{"formula": "MgY2Sc intermetallic", "sg": "P4/mmm", "case": "(1 1 0) face, film thickness 7.4 Å", "xc": "DFT-LDA", "remark": "doubtful: it includes the strain energy of another functional's geometry", "surface energy per unit area [J/m^2]": 1.06}
{"formula": "Zn3S2Te", "sg": "P3m1", "case": "(11-20) face, film thickness 5.9 Å", "xc": "optB88-vdW", "remark": "doubtful: it includes the strain energy of another functional's geometry", "surface energy per unit area [J/m^2]": 0.51}
{"formula": "Ta8Au", "sg": "I4/mmm", "case": "(110) surface, 13.6 Å film", "xc": "MACE-MPA-0 (machine-learned potential)", "surface energy per unit area [J/m^2]": 2.64}
{"formula": "Fe3Ni8 intermetallic", "sg": "C2/m", "case": "(1 1 0) face, film thickness 9.5 Å", "xc": "SevenNet-0 (machine-learned potential)", "surface energy per unit area [J/m^2]": 2.17}
{"formula": "L12 TiCo3", "sg": "Pm-3m", "case": "(311) surface, 5.3 Å film", "xc": "DFT (PBEsol)", "surface energy per unit area [J/m^2]": 3.02}
{"formula": "Mg3Y2Sc intermetallic", "sg": "P4/mmm", "case": "(1 1 0) face, film thickness 10.4 Å", "xc": "r2SCAN meta-GGA", "surface energy per unit area [J/m^2]": 1.09}
{"formula": "Pd2Ni6N (palladium nickel nitride)", "sg": "Fm-3m", "case": "(1 1 1) face, film thickness 8.4 Å", "xc": "DFT (PBEsol)", "surface energy per unit area [J/m^2]": 2.02}
{"formula": "Na2PtS2", "sg": "Immm", "case": "(010) surface, 6.6 Å film", "xc": "DFT (PBEsol)", "surface energy per unit area [J/m^2]": 0.32}
{"formula": "ScAgSe2", "sg": "P212121", "case": "(001) surface, 6.5 Å film", "xc": "HSE12s", "remark": "doubtful: it includes the strain energy of another functional's geometry", "surface energy per unit area [J/m^2]": 0.38}
{"formula": "CdZn2Se3 (cadmium zinc selenide)", "sg": "Cc", "case": "(0 1 0) face, film thickness 18.4 Å", "xc": "r2SCAN+D4", "surface energy per unit area [J/m^2]": 0.49}
{"formula": "B4PAs2Sb", "sg": "Cm", "case": "(0 1 0) face, film thickness 8.5 Å", "xc": "PET-MAD-S 1.6 (machine-learned potential)", "surface energy per unit area [J/m^2]": 1.51}
{"formula": "PbN3Br", "sg": "Pnma", "case": "(0 1 0) face, film thickness 8.4 Å", "xc": "HISS", "remark": "doubtful: it includes the strain energy of another functional's geometry", "surface energy per unit area [J/m^2]": 0.10}